Calculated properties

RPBE on r2SCAN geometries predicts that interstitial Ni in Nb2N (space group P-31m) (remark: not checked against measurements) has a dissolution energy of Ni, referenced to bulk Ni of 3.15 eV. HSE06 on r2SCAN geometries gives an extra Sn atom in fluorosilicate glass (SiOF) with 7% F (charge +2, Fermi level at mid-gap, mean over cells' lowest sites) (remark: not checked against measurements; the glass is a bond-switching model) an E<sub>sol</sub> (ref. free Sn atom) of -0.38 eV. r2SCAN+rVV10 on r2SCAN geometries gives an extra Co atom in borosilicate glass with four B to 15 Si (charge +1, Fermi level at mid-gap, mean over cells' lowest sites) (remark: not checked against measurements; the glass is a bond-switching model) a dissolution energy relative to bulk Co of 2.60 eV and an E<sub>sol</sub> (ref. free Co atom) of -2.29 eV. DFT (r2SCAN) gives a F<sub>i</sub> center in Mo<sub>3</sub>Al (space group Pm-3n) (most stable site, F next to 1 Al and 3 Mo, F taken from F2 gas) (remark: not checked against measurements) an E<sub>sol</sub> (no ZPE) of 1.06 eV and an E<sub>sol</sub> (with ZPE) of 1.12 eV. RPBE on rescaled r2SCAN geometries gives O trapped at a vacancy of Al in TiAl3 (space group I4/mmm) (the lowest of the inequivalent Al sites, O next to 2 Al and 2 Ti, including the vacancy's formation, O taken from H2O with release of H2, removed Al referred to the pure element) (remark: not checked against measurements) an E<sub>sol</sub> (no ZPE) of 1.64 eV and a solution energy with zero-point vibrational energy (ZPVE) evaluated at the r2SCAN level of 1.42 eV. PBEsol on rescaled r2SCAN geometries gives a N<sub>i</sub> center in Al (space group Fm-3m) (most stable site, N next to 4 Al, N taken from N2 gas) (remark: the same calculation in r2SCAN missed its lab check on heats of solution) an E<sub>sol</sub> (no ZPE) of -0.87 eV and a solution energy with zero-point vibrational energy (ZPVE) evaluated at the r2SCAN level of -0.84 eV. PBEsol on r2SCAN geometries predicts that an extra Ga atom in amorphous SiO2 of ordinary density, built by bond switching (charge +2, Fermi level at mid-gap, mean over cells' lowest sites) (remark: not checked against measurements; the glass is a bond-switching model) has a dissolution energy relative to bulk Ga of 3.99 eV and an E<sub>sol</sub> (ref. free Ga atom) of 0.92 eV. PBE0-D3(BJ) on r2SCAN+rVV10 geometries gives one N2 molecule in methyl-terminated OSG (SiCOH) with Me/Si ≈ 0.67 (Si<sub>27</sub>C<sub>18</sub>O<sub>45</sub>H<sub>54</sub> cell) (at one cell's lowest site, centred 3.12 Å from the nearest atom of the undisturbed glass, closest contact N to H 2.66 Å) (remark: not checked against measurements; the glass is a bond-switching model) a solution energy (relative to the free gas, negative if bound) of -0.27 eV. PBEsol on r2SCAN geometries predicts that interstitial Rh in amorphous SiO<sub>2</sub> (charge +2, Fermi level at mid-gap, mean over cells' lowest sites) (remark: not checked against measurements; a learned potential made the glass) has a dissolution energy relative to bulk Rh of 6.51 eV and an E<sub>sol</sub> (ref. free Rh atom) of -0.16 eV. PBEsol on r2SCAN geometries gives a Zn<sub>Al</sub> center in RuAl (space group Pm-3m) (remark: not checked against measurements) a solution energy of Zn relative to bulk Zn and bulk Al of 1.63 eV. PBEsol on r2SCAN geometries gives interstitial Li in ZrN (space group Fm-3m) (remark: not checked against measurements) a dissolution energy of Li, referenced to bulk Li of 4.04 eV. DFT (r2SCAN) predicts that interstitial Cu in amorphous Ti<sub>42</sub>C<sub>17</sub>N<sub>41</sub> (relaxed from the largest voids, mean over sites) (remark: not checked against measurements; a learned potential made the glass) has a dissolution energy relative to bulk Cu of 0.65 eV. RPBE on r2SCAN geometries predicts that an extra Ir atom in amorphous W2N (relaxed from the largest voids, mean over sites) (remark: not checked against measurements; a learned potential made the glass; the glass settled further at some sites) has a dissolution energy relative to bulk Ir of 0.32 eV. r2SCAN on r2SCAN+rVV10 geometries predicts that one H2 molecule in vitreous Ga<sub>2</sub>O<sub>3</sub> (at one cell's lowest site, centred 2.44 Å from the nearest atom of the undisturbed glass, closest contact H to O 2.29 Å) (remark: not checked against measurements; a learned potential made the glass; for the intact gas, which may also react with the glass) has a solution energy (relative to the free gas, negative if bound) of 0.16 eV. r2SCAN on r2SCAN+rVV10 geometries gives one H2O molecule in a-SiOₓ (x = 1.75, Si<sub>40</sub>O<sub>70</sub> model) (at one cell's lowest site, centred 2.84 Å from the nearest atom of the undisturbed glass, closest contact H to O 2.13 Å) (remark: not checked against measurements; the glass is a bond-switching model) a solution energy (relative to the free gas, negative if bound) of -0.33 eV. r2SCAN on r2SCAN+rVV10 geometries gives one H2O molecule in a-SiCN:H with 39 at.% H (modeled as Si<sub>36</sub>N<sub>22</sub>C<sub>28</sub>H<sub>54</sub>) (at one cell's lowest site, centred 1.84 Å from the nearest atom of the undisturbed glass, closest contact O to H 1.83 Å) (remark: not checked against measurements; the glass is a bond-switching model; for the intact gas, which may also react with the glass) a solution energy (relative to the free gas, negative if bound) of -0.48 eV.